| compound | system | functional | remark | initial-state contribution to the Zn 1s binding energy shift from the average over Zn atoms in the defect-free film [eV] | Zn 1s binding energy shift in the initial-state approximation, relative to the same atom without the defect [eV] |
|---|---|---|---|---|---|
| a-In–Ga–Zn–O with cation ratio In:Ga:Zn = 1:1:4 | Zn atom (bonded to 4 O; to 5 O without the defect; 2.69 Å from the defect) at interstitial H (charge +1; as a hydroxyl; nearest metals Ga at 2.5 Å, Zn at 2.5 Å, Zn at 2.6 Å, Zn at 2.7 Å and In at 2.8 Å) | DFT (r2SCAN) | not checked against measurements; a learned potential made the glass; without the cell's charged background, about 0.2 eV higher per unit of positive charge; with the core hole its sign may differ | 0.33 | 0.03 |